First-principles data

Within PET-MAD-S 1.6 (machine-learned potential), Pd2AuBi (Fm-3m) is found to have an enthalpy of formation of -0.19 eV per atom.